With r²SCAN, we obtain for a (010) slab of Li3CaMgPN4 (space group P2_1/m) a surface energy of 1.07 J m⁻². Calculations on CaFe3Co2 (space group P6/mmm) with r²SCAN yield a volumetric mass density of 6.10 g/cm³, a formation energy ΔE_cp relative to the most competing phases of 241 meV per atom, a cohesion energy of 4.17 eV per atom and a DOS(E_F) of 0.50 per eV per atom. With r2SCAN+rVV10, we obtain for K2In(HF2)Se2 (space group C222_1) an E_f of -1.77 eV per atom. Calculations on a (0001) slab of simple hexagonal Sn with r2SCAN+rVV10 yield a surface energy of 0.65 J m⁻². Experimentally, Sn (I41/amd) has a mean surface energy of 0.685 J/m² (in Sn vapour, wire stretching). Calculations on a neutral Ga vacancy defect (Vac_Ga) in ordered In0.5Ga0.5N (space group Pna2_1) (Ga-rich) with r²SCAN yield a defect formation enthalpy ΔH_f of 7.38 eV. With r2SCAN+rVV10, we obtain for a (121) slab of Li4Ba2SrBi4 (space group Immm) a work function Φ of 3.69 eV. With r²SCAN, we obtain for Sc2Ti2N3 (space group R-3m) (no spin) a volumetric mass density of 4.56 g/cm³, a cohesion energy of 6.30 eV per atom and a DOS(E_F) of 0.593 per eV per atom. With r2SCAN+D4, we obtain for PtTe (space group P-3m1) a volumetric mass density of 10.62 g/cm³ and a DOS(E_F) of 0.445 per eV per atom.